DFT results

1. ordered W0.25Mo0.75Se0.25Te1.75 (#156), neutral Te monovacancy (V_Te) (site 7 of 7), 36-atom supercell, referenced to the pure elements: rVV10 defect formation energy 2.4 eV